Calculated properties

1. aqueous cleavage of the Si-Si bond of SiH(OSiH3)2-SiH3 (a cluster model of silicon's native oxide) by F⁻ with NH4⁺, microsolvated by 3 additional H2O, c(preassociated etchant) = 1 mol/L, associative path: PBE0-D3(BJ)/SMD//B3LYP-D4 (remark: this method missed its lab check; the change with temperature is unreliable; B3LYP-D4 and ωB97M-V disagree, so the saddle may be misplaced) log10 of the Eyring rate per bond in s⁻¹ (80 °C, 1 mol/L of preassociated etchant) 2.1
2. P occupying a lattice site of Si with additional H near the interface between a film of Si3N4 and its Si(001) substrate, at a depth of 1.2 Å in the Si from interface 1: HSE (remark: one site in one model; not checked against measurements) binding energy (positive if bound) relative to a free H atom (charge +1 before and after) 1.59 eV, binding energy (positive if bound) relative to a free H atom (charge 0 before and after) 3.11 eV, binding energy (positive if bound) relative to a free H atom (Fermi level at the VBM of Si) 2.10 eV, binding energy (positive if bound) relative to a free H atom (Fermi level at mid-gap of Si) 2.17 eV, binding energy (positive if bound) relative to a free H atom (Fermi level at the CBM of Si) 2.73 eV
3. a-SiO2 (4.1 OH/nm²), C atom (in C10H31N5Ta; bonded to 3 H and N; one of 10 alike) of reacted Ta(NMe2)5 (turned into C10H31N5Ta (with H from the slab, on O)), adsorbate coverage of 0.69 per nm²: HSE06 ΔSCF on r2SCAN+rVV10 geometries (remark: not checked against measurements; one small patch, and a learned potential made the glass; the surface is metastable, as it has a lower form; other products may be lower) core-level C 1s binding-energy shift (relative to C bonded to 3 H and N in gaseous Ta(NMe2)5) -0.03 eV
4. Si dangling bond (backed by one Ge, one O and one Si) with added OH near the interface of SiO2 on Si0.5Ge0.5(001) strained to Si, 0.7 Å from interface 2 on the Si0.5Ge0.5 side: HSE (remark: one site in one model; the site was built around H, so may be tight; a lower structure may be missing; not checked against measurements) binding energy (positive if bound) relative to a free OH radical (charge 0 before and after) 4.37 eV, binding energy (positive if bound) relative to a free OH radical (Fermi level at the VBM of Si0.5Ge0.5) 4.26 eV, binding energy (positive if bound) relative to a free OH radical (Fermi level at mid-gap of Si0.5Ge0.5) 4.37 eV, binding energy (positive if bound) relative to a free OH radical (Fermi level at the CBM of Si0.5Ge0.5) 4.37 eV
5. gaseous RuH2F2, name: difluorodihydridoruthenium: binary-encounter-Bethe (BEB) theory on G0W0 levels//ωB97X-D3(BJ) (remark: not checked against measurements) total electron-impact ionization cross section at 100 eV 8.50 Å², total electron-impact ionization cross section at 200 eV 7.42 Å², total electron-impact ionization cross section at 500 eV 4.73 Å², total electron-impact ionization cross section at 1000 eV 2.97 Å²
6. In-Ga-Zn oxide (amorphous, 4:1:1 metal atomic ratio), metal atom (of those within 4 Å) whose 1s level changes most at an O vacancy (charge +2): HSE06 on r2SCAN geometries (remark: such values missed their lab check, which had only other elements; a learned potential made the glass; most sites include a lasting rearrangement of the glass) size of the quadrupole coupling C_Q of ¹¹⁵In (mean over 22 sites where that is In) 256 MHz, size of the quadrupole coupling C_Q of ¹¹⁵In (lowest of 22 sites where that is In) 99 MHz, size of the quadrupole coupling C_Q of ¹¹⁵In (highest of 22 sites where that is In) 413 MHz, scatter (1σ) of the size of the quadrupole coupling C_Q of ¹¹⁵In (over 22 sites where that is In) 82 MHz
7. amorphous In-Ga oxide (In:Ga = 1:2), O atom (bonded to 2 In and 2 Ga; 2.75 Å from the defect) at an O vacancy holding two H (charge 0; as two H on metals; the missing O was bonded to 3 Ga; nearest metals Ga at 1.9 Å, Ga at 2.3 Å, Ga at 2.7 Å, Ga at 3.0 Å and Ga at 3.3 Å): r²SCAN (remark: not checked against measurements; a learned potential made the glass; includes a lasting rearrangement of the glass; with the core hole its sign may differ) initial-state O 1s binding-energy shift (relative to its element's mean in the defect-free film) 0.02 eV, initial-state O 1s binding-energy shift (relative to the same atom without the defect) -0.22 eV
8. GaMe3 adsorbed on GaN(0001), with three Cl for every four top Ga atoms, coverage 0.95 per nm², reacted: split into GaC2H6Cl (with Cl from the surface, unbound) and CH3 (on Ga), 1 Ga-C bond opened: r2SCAN+rVV10 (remark: not checked against measurements; the slab has an unscreened polarization field; other products may be lower) reactive adsorption energy from the gas (negative if exothermic) -0.85 eV